Calculated properties

Crystal, Space group, System, Method, Remark, Result
"amorphous mixed oxide of indium, gallium and zinc in the atomic proportions 1:3:6", -, "Zn atom (bonded to 4 O; to 5 O without the defect; 3.15 Å from the defect) at interstitial H (charge -1; as a hydroxyl; nearest metals Zn at 2.4 Å, Ga at 2.4 Å, Ga at 2.6 Å, Ga at 2.8 Å and Zn at 3.1 Å)", HSE06 on r²SCAN geometries, "such values missed their lab check; a learned potential made the glass; metals trap two of the electrons, and in HSE06 such forms are almost never as stable as charge +1", ⁶⁷Zn NMR quadrupolar coupling parameter C_Q -19.3 MHz
monoclinic HfO2, P21/c, "Lu on Hf's site next to Zr on Hf's site, charge 0, spin 1/2, about C1 symmetry, nucleus: Lu with 7 O at 2.14 to 2.33 Å, part of the defect, 2.25 Å from the atom with the most spin", DD-PBE0 on HSE06 geometries, the isotropic part lacks core polarization, ¹⁷⁵Lu isotropic hyperfine parameter a -31.7 MHz; anisotropic ¹⁷⁵Lu hyperfine constant b (A∥ = a + 2b) -0.95 MHz
wet chemical oxidation of the Cd-Se bond in CdSe (cluster model Cd(OH)(H₂O)₂-SeH) by aqueous H₂O₂, -, "3 further explicit waters, etchant at 1 mol/L, multistep oxidation", ωB97M-V/C-PCM//B3LYP-D4, "this method missed its lab check; probably too high, as this functional overestimates saddles with a long O-O bond; includes the metal's uptake of water; the metal may hold too few waters", "ΔG(isolated reactants → TS2) at 25 °C (Se-O formation, Cd-Se and O-O cleavage and H transfer in TS2) 101.8 kJ mol⁻¹"
interstitial hydrogen in the subsurface region of stepped Rh(211), -, "1.4 H atoms/nm², most stable site 2.15 to 4.3 Å deep", BEEF-vdW on rescaled rev-vdW-DF2 geometries, the same calculation in rev-vdW-DF2 missed its lab check on pure metals, relative energy vs. surface H 0.85 eV
amorphous In-Zn-O with In:Zn = 1:5, -, "Zn atom (bonded to 4 O; 3.23 Å from the defect) at an O vacancy holding one H (charge -1; as H on metal; the missing O was bonded to 2 In and 1 Zn; nearest metals In at 1.7 Å, Zn at 1.8 Å, In at 2.6 Å, Zn at 2.8 Å and In at 3.0 Å)", HSE06 on r²SCAN geometries, "such values missed their lab check; a learned potential made the glass; it may ionize in a larger cell; metals trap two of the electrons, and in HSE06 such forms are almost never as stable as charge +1", ⁶⁷Zn NMR quadrupolar coupling parameter C_Q -22.7 MHz
one Cl atom on free-standing monolayer h-BN with a six-atom hole (one ring) whose 6 rim atoms each carry one H, -, at the transition state for passing through, r²SCAN+rVV10, -, "ω_max of the guest (harmonic, fixed sheet) 152 cm-1; ω_harm of the guest (2nd highest mode, fixed sheet) 145 cm-1"
hydroxyl-terminated wurtzite ZnO(0001) with bridging OH at a surface density of 5.6 nm⁻², -, "surface O atom (bonded to 2 H and Zn; donating an H bond to O; 0.6 Å above the adsorbate-free surface's top heavy atom) beside intact adsorbed CO2, coverage 0.92 per nm²", r²SCAN on r²SCAN+rVV10 geometries, the slab has an unscreened polarization field; a bond of the surface opens, Bader effective charge of oxygen in the ground state -1.31 e; atoms-in-molecules (AIM) charge on O with the core vacancy present and its charge counted -0.81 e
"elementary step CH₃N(CH₃)CH₂CHN(CH₃)CH₃* → CH₃N(CH₃)CH₂CH* + N(CH₃)₂* over (Ni,Si)-terminated NiSi(010) indexed with b < a < c", -, -, harmonic transition-state theory on optB88-vdW//rev-vdW-DF2, the same calculation in rev-vdW-DF2 missed its lab check on barriers, "log₁₀ of the forward rate constant kf (s⁻¹) at 200 °C 7.1; log₁₀ of the forward rate constant kf (s⁻¹) at 300 °C 8.2; log₁₀ of the forward rate constant kf (s⁻¹) at 400 °C 9.1; log₁₀(k_−1/s⁻¹), reverse step, per site with θ = 1 for each reacting adsorbate, T = 300 °C -0.2"
amorphous Ga-Zn oxide (Ga:Zn = 2:1), -, "O atom (neighbours Ga at 1.97 Å (which has 4 O), Zn at 1.97 Å (4 O), Zn at 2.10 Å (4 O), Zn at 2.11 Å (4 O); 3.89 Å from the defect) at an O vacancy (charge 0; the missing O was bonded to 3 Ga; nearest metals Ga at 1.6 Å, Ga at 1.7 Å, Zn at 3.4 Å, Zn at 3.4 Å and Ga at 3.5 Å)", r2SCAN, not checked against measurements; a learned potential made the glass; includes a lasting rearrangement of the glass; with the core hole its sign may differ, "O 1s binding energy shift in the initial-state approximation, relative to the O mean in the pristine film 0.73 eV; O 1s binding energy shift in the initial-state approximation, relative to the same atom without the defect 0.85 eV"
single oxygen vacancy with an added NH unit near the amorphous SiO₂/amorphous InGaZnO₄ heterointerface, -, 1.3 Å into the amorphous InGaZnO4 from interface 1, HISS, one site in one model; shallow levels aren't counted; the passivant doesn't stay bonded at the defect; the defect moves or rebonds away from this site; a more oxidized form may be more stable, stable charge state at the a-InGaZnO₄ VBM 6 e
the gas-phase dissociation Ti(vinyl)(NMe2)3⁻ → Ti(NMe2)3 + C2H3⁻, -, -, ωB97M-V//ωB97X-D3(BJ), not checked against measurements, reaction energy for dissociation at 0 K 3.01 eV
gas-phase protolysis Ti(CH3)2Cp2 + CH3OH → Ti(CH3O)(CH3)Cp2 + CH4, -, -, ωB97M-V//ωB97X-D3(BJ), this method missed its lab check on transition metals' reaction enthalpies, ΔH_rxn at 298 K -145.8 kJ mol⁻¹; ΔGr at 1 bar and 100 °C -137.5 kJ mol⁻¹; ΔGr at 1 bar and 200 °C -135.0 kJ mol⁻¹; ΔGr at 1 bar and 300 °C -132.4 kJ mol⁻¹; ΔGr at 1 bar and 400 °C -129.7 kJ mol⁻¹
diamond-cubic Ge, -, "vacancy–oxygen defect pair (V_Ge–Oᵢ), net spin 1 μB at charge -1 and 0 μB at charge -2", r2SCAN, this method missed its lab check, (−2/−1) CTL above the VBM 0.42 eV; (−2/−1) CTL below the CBM 0.02 eV
amorphous HfF4, -, "reaction Hf(Me2amd)* + F* + H(Me2amd)(g) → Hf(Me2amd)2* + HF(g) (Me2amd = N,N'-dimethylacetamidinate) at a top Hf atom (originally bonded to 6 F), 1.39 nm² cell", r²SCAN+rVV10, not checked against measurements; a state may be metastable; one site of one small amorphous model, ΔE_rxn for the ligand-uptake step 0.63 eV
wurtzite Zn₀.₆₇Mg₀.₃₃O:In with 8.33% cation-site substitution and 4.17% of cation sites vacant for charge compensation, -, "stress-free, one quasi-random Zn26Mg16In4O48 cell, uniform polarization reversal through the layered hexagonal structure", r²SCAN+rVV10, this method missed its lab check; real films switch at far lower fields, "forward intrinsic coercive field (maximum-slope estimate from the switching path) 3.1 MV/cm; intrinsic coercive field from max. dE/dP along the path, backward switching 3.5 MV/cm"
2H-AlN, -, "palladium-for-aluminum substitution (Pd_Al), net spin 1 μB at charge -2 and 0 μB at charge -3", HISS, such values missed their lab check, "energy released on relaxing charge state -2 from the equilibrium geometry of charge state -3 to its own 0.93 eV; HR factor, q = -2, starting at the q = -3 geometry 37; effective vibrational quantum ħΩ at charge -2 along the generalized coordinate Q between charge states -2 and -3 21 meV; energy released on relaxing charge state -3 from the equilibrium geometry of charge state -2 to its own 0.88 eV; HR factor, q = -3, starting at the q = -2 geometry 32; effective vibrational quantum ħΩ at charge -3 along the generalized coordinate Q between charge states -2 and -3 22 meV"
a regular Si-Si bond with added N near the interface of SiO2 on Si(001) (model 3), -, 1.6 Å into the Si from interface 1, r2SCAN, one site in one model; one charge is only metastable; the defect moves or rebonds away from this site; its rebonding leaves an atom further out short of a bond; the same calculation in HSE06 missed its lab check, defect level (+1/0) above EV of silicon 0.93 eV
C adatom on single-layer 1T-HfS₂, -, -, r²SCAN+rVV10, -, nearest S neighbor distance in the transition-state geometry of the most favorable hop 1.74 Å; height above the topmost atom of the clean surface at the saddle point of the lowest-barrier hop 1.68 Å; Bader charge at the transition state of the lowest-barrier hop -0.18 e; adatom spin moment magnitude (Hirshfeld) at the lowest-barrier hopping saddle point 1.22 μ_B
monoclinic ZrO₂, P2₁/c, "niobium–strontium defect pair (Nb_Zr–Sr_Zr), in its lowest form at each charge", r2SCAN, the pair may not be bound; the supercell may bias an open shell's anisotropy; not checked against measurements, "lowest principal value of the defect elastic dipole, q = -3, Fermi energy at the valence-band maximum (expansion positive) 11.9 eV; middle principal elastic dipole moment at charge -3, Fermi level at VBM (sign convention: positive expands the crystal) 17.2 eV; highest elastic dipole principal value for the defect with charge -3, Fermi level at the top of the valence band (expansion positive) 28.4 eV"
"amorphous mixed oxide of indium, gallium and zinc in the atomic proportions 1:2:1", -, "O atom (bonded to 1 In, 1 Ga and 1 Zn; 3.92 Å from the defect) at interstitial H (charge +1; as a hydroxyl; nearest metals Ga at 2.4 Å, Ga at 2.8 Å, Ga at 2.8 Å, Zn at 2.8 Å and Ga at 2.9 Å)", r2SCAN, "not checked against measurements; a learned potential made the glass; includes a lasting rearrangement of the glass; without the cell's charged background, about 0.2 eV higher per unit of positive charge; with the core hole its sign may differ", "O 1s binding energy shift in the initial-state approximation, relative to the O mean in the pristine film -0.02 eV; O 1s binding energy shift in the initial-state approximation, relative to the same atom without the defect 0.00 eV"
a single Ti adatom on Au(111) under 1.5% of biaxial tension, -, -, r²SCAN+rVV10, -, adatom–surface-atom exchange energy -1.300 eV
"SiO₂(101) (α-cristobalite, 4.9 single silanols/nm²)", -, "band of the O-H stretch of OH bonded to Zr (the 2nd highest in wavenumber of 3 such; one mode per cell) at the reacting site before the step Zr-O-H* + Hf(NMe2)4 → Zr-O-Hf(NMe2)3* + HNMe2 (earlier: ZrCl4 binds at O-H and loses Cl as HCl, then H2O replaces the grafted group's Cl with OH, releasing HCl (three times)), 1.6 nm² cell", rev-vdW-DF2, not checked against measurements, infrared band strength per cell for out-of-plane polarisation 0.6 km/mol
amorphous In-Zn-O with In:Zn = 1:2, -, "O atom (bonded to 2 In and 1 Zn at 2.02 to 2.18 Å), defect-free, quenched sample 5", r²SCAN with semicore states, such values missed their lab check; a learned potential made the glass, ¹⁷O NMR quadrupolar coupling parameter C_Q 1.85 MHz
Cl diffusion along the coincidence interface of Mo(001) with TiN(001), -, "matched at 8:9 surface cells, rotated by 45°, TiN strained by -0.7% and -0.7%", RPBE, the same calculation in r2SCAN missed its lab check; an idealized interface, ΔE for moving the solute from its most stable bulk Mo site to the segregation site (negative = downhill) -2.92 eV